Simulation summary

HSE06-D3(BJ) on r²SCAN+rVV10 geometries run on one Br atom on free-standing graphene with a divacancy rebuilt as three pentagons and three heptagons (remark: r2SCAN+rVV10 missed the one such barrier measured; bonds of the sheet break open; the atom probably desorbs more easily than it passes; partly strain, at r2SCAN+rVV10's lattice constant) finished: barrier to cross the sheet from the site where it first adsorbs = 8.79 eV
RPBE-D3(0) on r²SCAN+rVV10 geometries run on one F atom on a free-standing h-BN sheet, one layer thick, with a Stone–Wales bond-rotation defect, the two faces of the relaxed defect are inequivalent, one labelled upper (remark: r2SCAN+rVV10 missed the one such barrier measured; bonds of the sheet break open; the atom heals the defect; partly strain, at r2SCAN+rVV10's lattice constant) finished: translocation barrier from the upper-side landing site = 3.64 eV, ΔE‡ for passage from below, landing-site reference = 3.64 eV, TS energy for crossing the sheet (free-atom reference) = 0.46 eV, transition-state energy for crossing the sheet vs. ½ F2 = 1.44 eV, ETS for crossing the sheet vs an adatom on the pristine sheet = 2.25 eV
HSE06-D3(BJ) on r²SCAN+rVV10 geometries run on one B atom on free-standing monolayer 1H-WS2 with a double S vacancy spanning both faces at minimum separation (remark: r2SCAN+rVV10 missed the one such barrier measured; bonds of the sheet break open; only between two bound sites, not for getting free; leaving the opening costs more; partly strain, at r2SCAN+rVV10's lattice constant) finished: barrier to cross the sheet from the site where it first adsorbs = 0.77 eV
r²SCAN+rVV10 run on one Pb atom on free-standing monolayer 1H-WSe2 with O in place of one Se of the upper face (remark: not checked against measurements; assumes that the spin changes freely) finished: through-layer migration barrier for an atom landing on the upper face, relative to its landing site = 5.93 eV, ΔE‡ for upward passage through the sheet, relative to the landing site on the lower face = 5.70 eV
rev-vdW-DF2 on r²SCAN+rVV10 geometries run on single Ca atom on free-standing ML 1H-MoSe2 with one empty Se column (remark: not checked against measurements) finished: activation energy for penetration of the sheet from the site where it lands = 3.75 eV
rev-vdW-DF2 on r²SCAN+rVV10 geometries run on one Pd atom on free-standing monolayer 1H-MoS2 with one S vacancy in the upper face, at 6% biaxial tension (remark: not checked against measurements; from below, a trap on the path costs more to leave) finished: through-layer migration barrier for an atom landing on the upper face, relative to its landing site = 2.39 eV, ΔE‡ for upward passage through the sheet, relative to the landing site on the lower face = 0.50 eV
RPBE-D3(0) on r²SCAN+rVV10 geometries run on one Si atom on free-standing monolayer h-BN, 21.8° tilt grain boundary (pentagons and heptagons, B–B bonds), the two faces of the relaxed defect are inequivalent, one labelled upper (remark: r2SCAN+rVV10 missed the one such barrier measured; bonds of the sheet break open; the atom probably desorbs more easily than it passes; partly strain, at r2SCAN+rVV10's lattice constant) finished: translocation barrier from the upper-side landing site = 2.07 eV, ΔE‡ for passage from below, landing-site reference = 1.65 eV
RPBE on r²SCAN+rVV10 geometries run on one Ti atom on free-standing pristine monolayer 1H-WSe2, at 4% biaxial tension (remark: not checked against measurements; may not be converged; a trap on the path costs more to leave; assumes that the spin changes freely) finished: activation energy for penetration of the sheet from the site where it lands = 0.00 eV
HSE06+rVV10 on r²SCAN+rVV10 geometries run on single Pt adatom on free-standing pristine monolayer 1H-WSe2 under 6% biaxial tensile strain (remark: not checked against measurements; a trap on the path costs more to leave) finished: activation energy for penetration of the sheet from the site where it lands = 1.00 eV
r²SCAN+rVV10 run on one B atom on free-standing monolayer 1H-WSe2 with a double Se vacancy spanning both faces at minimum separation (remark: r2SCAN+rVV10 missed the one such barrier measured; bonds of the sheet break open; only between two bound sites, not for getting free; leaving the opening costs more) finished: barrier to cross the sheet from the site where it first adsorbs = 0.45 eV
rev-vdW-DF2 on r²SCAN+rVV10 geometries run on one fluorine atom on suspended monolayer 1H-WS2 with a single top-side sulfur vacancy (remark: r2SCAN+rVV10 missed the one such barrier measured; bonds of the sheet break open; the atom probably desorbs more easily than it passes; partly strain, at r2SCAN+rVV10's lattice constant) finished: translocation barrier from the upper-side landing site = 5.81 eV, ΔE‡ for passage from below, landing-site reference = 3.37 eV
HSE06-D3(BJ) on r²SCAN+rVV10 geometries run on one H atom on a free-standing h-BN sheet, one layer thick, with a Stone–Wales bond-rotation defect, the two faces of the relaxed defect are inequivalent, one labelled upper (remark: r2SCAN+rVV10 missed the one such barrier measured; the atom heals the defect; the atom probably desorbs more easily than it passes; partly strain, at r2SCAN+rVV10's lattice constant) finished: translocation barrier from the upper-side landing site = 1.50 eV, ΔE‡ for passage from below, landing-site reference = 1.71 eV
HSE06-D3(BJ) on r²SCAN+rVV10 geometries run on single S atom + free-standing monolayer h-BN with a 6-atom, one-ring pore and 6 rim atoms each terminated by one H (remark: r2SCAN+rVV10 missed the one such barrier measured; bonds of the sheet break open; the atom probably desorbs more easily than it passes; partly strain, at r2SCAN+rVV10's lattice constant) finished: barrier to cross the sheet from the site where it first adsorbs = 2.19 eV